Computed values

The band of the in-plane vibration of H bonded to three Mo (mixed with the up-and-down vibration of H bonded to three Mo; the higher in wavenumber of 2 such; one mode per cell) at the reacting site before the step F* + H* → HF (earlier: HF dissociates at a bond to H) on clean Mo(110) surface (cell covering 1.1 square nanometres) was studied in rev-vdW-DF2 (remark: such values missed their lab check in r2SCAN+rVV10), where its ν̃_harm equals 839 cm⁻¹. Within rev-vdW-DF2, the band of the Si-H stretch of SiH bonded to three Si (3 modes per cell) at the reacting site after the step SiHCl3(g) → SiHCl2* + Cl* (at two bonded surface atoms (bare Si and bare Si)) on otherwise H-terminated Si(110) (cell covering 1.3 square nanometres) (remark: the product may have lower forms) is found to have an ω_harm (intensity-weighted mean) of 2105 cm⁻¹. Hf on Al's site next to N on O's site in α-Al2O3 (R-3c) (charge 0, C1 symmetry, local vibrational mode: the only one) was studied in RPBE at r2SCAN's lattice (remark: its lab check passed, but had no case like this; the structure may be metastable in r2SCAN; may lie within the host's longitudinal optical band), where its ν_harm equals 915 cm⁻¹. A substitutional C impurity at the Si site complexed with the H interstitial in beta-Si₃N₄ (P6₃/m) (charge -1, Cs symmetry, local vibrational mode: the 4th highest of 4 found about its light atoms, in a phonon gap) was studied in r²SCAN (remark: its lab check passed, but had no case like this; the defect has a further local mode, which wasn't calculated; may lie within the host's longitudinal optical band), where its ν_harm equals 755 cm⁻¹. A substitutional C impurity at the O site complexed with a substitutional Ta impurity at the Hf site in monoclinic HfO₂ (P2₁/c) (charge -2, at a 4-fold site of O, C1 symmetry, local vibrational mode: the only one) was studied in RPBE at r2SCAN's lattice (remark: its lab check passed, but had no case like this; may lie within the host's longitudinal optical band), where its ν_harm equals 838 cm⁻¹. The band of the bend of OH bonded to Ge and Hf (the lower in wavenumber of 2 such; one mode per cell) at the reacting site after the step O-H* + HfCl4 → O-HfCl3* + HCl on Ge(100)-(2×1) with 0.5 ML OH and 0.5 ML H (one of each on every dimer, OH all on one side of the row) (cell covering 1.3 square nanometres) was studied in rev-vdW-DF2 (remark: the product may have lower forms), where its ν̃_harm equals 554 cm⁻¹. Sn on Zn's site next to interstitial H in wurtzite ZnO (P63mc) (charge +1, Cs symmetry, local vibrational mode: the 3rd highest of 4, a bend or wag of H across its bond to O) was studied in RPBE at r2SCAN's lattice, where its ν_harm equals 818 cm⁻¹. A substitutional Si impurity at the Ga site complexed with a vacancy on the Zn sublattice in InGaZnO₄ (P2/m) (Ga and Zn ordered in rows, charge -1, C1 symmetry, local vibrational mode: the 4th highest of 4) was studied in r²SCAN (remark: its lab check passed, but had no case like this), where its ν_harm equals 792 cm⁻¹, its harmonic frequency with the defect's ²⁸Si replaced by ³⁰Si equals 784 cm⁻¹ and its harmonic LVM frequency with one ¹⁶O located 1.67 Å from the defect Si replaced by ¹⁸O equals 770 cm⁻¹. Within HSE06 at r2SCAN's lattice, C on Si's site next to O on C's site in 4H-SiC (P63mc) (4H polytype, charge +2, Cs symmetry, local vibrational mode: the 2nd highest of 2) (remark: may lie within the host's longitudinal optical band) is found to have a ν_harm of 1039 cm⁻¹. Within r2SCAN+rVV10, the band of the O-H stretch of weakly hydrogen-bonded OH bonded to Si (the lower in wavenumber of 2 such; one mode per cell) at the reacting site before the step O-MoCl4* + H2O → O-MoCl3(OH)* + HCl (earlier: MoCl5 binds at O-H and loses Cl as HCl) on α-cristobalite SiO₂(101) with a single-silanol density of 4.9 nm⁻² (cell covering 1.6 square nanometres) (remark: such values missed their lab check in r2SCAN+rVV10) is found to have a ν̃_harm of 3636 cm⁻¹ and a vibrational wavenumber in the harmonic approximation with hydrogen exchanged for deuterium of 2650 cm⁻¹. Within ωB97X-D3(BJ), gaseous MnBr2⁺ (quintet, cation of: manganese dibromide) is found to have a harmonic frequency 1 of 3 (lowest to highest) of 78 cm⁻¹, a harmonic frequency 2 of 3 (lowest to highest) of 260 cm⁻¹ and a harmonic frequency 3 of 3 (lowest to highest) of 286 cm⁻¹. The band of the Si-H stretch of SiH bonded to two Ge and Si (one mode per cell) at the reacting site after the step Si-H* + Hf(NMe2)4 → Si-Hf(NMe2)3* + HNMe2 on H-passivated Si₀.₅Ge₀.₅(100)-2×1 surface with one H atom per dimer atom (cell covering 1.2 square nanometres) was studied in PBEsol (remark: one random arrangement of the alloy; the product may have lower forms), where its ν̃_harm equals 2072 cm⁻¹. gaseous SeCl2⁺ (doublet, cation of: selenium dichloride) was studied in ωB97X-D3(BJ), where its harmonic frequency 1 of 3 (lowest to highest) equals 190 cm⁻¹, its harmonic frequency 2 of 3 (lowest to highest) equals 498 cm⁻¹ and its harmonic frequency 3 of 3 (lowest to highest) equals 510 cm⁻¹. The band of the symmetric Ti-O stretch of O bonded to three Ti (mixed with the motion of the slab's own bonds; the 3rd highest in wavenumber of 3 such; 2 modes per cell) on TiN(111), with a full layer of O in the places of the next N (cell covering 0.9 square nanometres) was studied in r2SCAN+rVV10 (remark: such values missed their lab check in r2SCAN+rVV10; an idealized termination; less sure, as it couples to atoms that were held), where its ω_harm (intensity-weighted mean) equals 311 cm⁻¹. Within HSE06 at r2SCAN's lattice, Li on Ga's site next to Si on Ga's site in wurtzite GaN (P63mc) (charge -1, Cs symmetry, local vibrational mode: the 3rd highest of 5 found about its light atoms) (remark: further local modes may be missing; may lie within the host's longitudinal optical band) is found to have a ν_harm of 765 cm⁻¹. C on O's site next to N on O's site in β-Ga2O3 (C2/m) (charge -1, at a 3-fold site of O, C1 but nearly Cs symmetry, local vibrational mode: the highest of 2) was studied in RPBE at r2SCAN's lattice (remark: its lab check passed, but had no case like this; may lie within the host's longitudinal optical band), where its ν_harm equals 820 cm⁻¹. A substitutional O impurity at the F site complexed with the H interstitial in fluorite CaF₂ (charge 0, C3v symmetry, local vibrational mode: the highest of 2, mainly a stretch of O-H) was studied in RPBE at r2SCAN's lattice, where its ν_harm equals 3684 cm⁻¹. Within rev-vdW-DF2, the band of the O-H stretch of weakly hydrogen-bonded OH bonded to Al (the lower in wavenumber of 2 such; 5 modes per cell) on AlN(0001) with 0.75 ML OH and 0.25 ML H₂O on the top-layer Al atoms (cell covering 1.0 square nanometres) (remark: the slab has an unscreened polarization field) is found to have an ω_harm (intensity-weighted mean) of 3571 cm⁻¹. gaseous PHCl2⁺ (doublet, cation of: dichlorophosphine) was studied in ωB97X-D3(BJ), where its harmonic frequency 1 of 6 (lowest to highest) equals 215 cm⁻¹, its harmonic frequency 2 of 6 (lowest to highest) equals 599 cm⁻¹, its harmonic frequency 3 of 6 (lowest to highest) equals 689 cm⁻¹, its harmonic frequency 4 of 6 (lowest to highest) equals 698 cm⁻¹, its harmonic frequency 5 of 6 (lowest to highest) equals 880 cm⁻¹ and its harmonic frequency 6 of 6 (lowest to highest) equals 2465 cm⁻¹. Within r2SCAN+rVV10, the band of the Mo-O stretch of O bonded to Mo (one mode per cell) at the reacting site after the step MoOCl4 → MoOCl3* + Cl* on clean Al(111) surface (cell covering 1.1 square nanometres) (remark: such values missed their lab check in r2SCAN+rVV10; the product may have lower forms) is found to have a ν̃_harm of 986 cm⁻¹. gaseous FeOF2⁻ (sextet, anion of: difluorooxoiron) was studied in ωB97X-D3(BJ), where its harmonic frequency 1 of 6 (lowest to highest) equals 165 cm⁻¹, its harmonic frequency 2 of 6 (lowest to highest) equals 166 cm⁻¹, its harmonic frequency 3 of 6 (lowest to highest) equals 184 cm⁻¹, its harmonic frequency 4 of 6 (lowest to highest) equals 529 cm⁻¹, its harmonic frequency 5 of 6 (lowest to highest) equals 541 cm⁻¹ and its harmonic frequency 6 of 6 (lowest to highest) equals 848 cm⁻¹. Si on Zr's site next to interstitial H in monoclinic ZrO2 (P21/c) (charge -1, C1 symmetry, local vibrational mode: the 3rd highest of 6) was studied in HSE06 at r2SCAN's lattice (remark: its lab check passed, but had no case like this), where its ν_harm equals 936 cm⁻¹. Within ωB97X-D3(BJ), gaseous Zr(O)H2⁺ (doublet, rearranged, cation of: dihydridooxozirconium) is found to have a harmonic frequency 1 of 6 (lowest to highest) of 385 cm⁻¹, a harmonic frequency 2 of 6 (lowest to highest) of 452 cm⁻¹, a harmonic frequency 3 of 6 (lowest to highest) of 487 cm⁻¹, a harmonic frequency 4 of 6 (lowest to highest) of 837 cm⁻¹, a harmonic frequency 5 of 6 (lowest to highest) of 1812 cm⁻¹ and a harmonic frequency 6 of 6 (lowest to highest) of 3870 cm⁻¹. Within r2SCAN+rVV10, the band of the Sn-F stretch of F bonded to Sn (6 modes per cell) on fluorinated rutile SnO2(110), with 4.7 terminal F and 4.7 bridging F per nm² (cell covering 1.3 square nanometres) (remark: such values missed their lab check in r2SCAN+rVV10) is found to have an ω_harm (intensity-weighted mean) of 659 cm⁻¹. Within RPBE at r2SCAN's lattice, a substitutional B impurity at the Ga site complexed with the H interstitial in zinc blende GaAs (charge 0, C3v symmetry, local vibrational mode: the 2nd highest of 4, a bend or wag of H across its bond to B, 2-fold degenerate) is found to have a harmonic mode frequency ω (64-site supercell, Brillouin zone sampled at one point) of 755 cm⁻¹. Within HSE06 at r2SCAN's lattice, Mg on Al's site next to N on O's site in rhombohedral LaAlO3 (R-3c) (charge +3, C1 symmetry, local vibrational mode: the highest of 2 found about its light atoms, mainly a stretch of O-N) (remark: its lab check passed, but had no case like this; the defect has a further local mode, which wasn't calculated) is found to have a ν_harm of 1204 cm⁻¹.